First-principles data

formula, system, method, remark, transition level above valence band of GaN (+1/0) [eV]
C on N's site with added H near the interface of Al2O3 on GaN(0001), "N-face GaN(000-1)/Al2O3, interface no. 2, 6.1 Å on the GaN side", HISS, one site in one model; one charge is only metastable; the passivant doesn't stay bonded at the defect; the same calculation in HSE06 missed its lab check, -0.01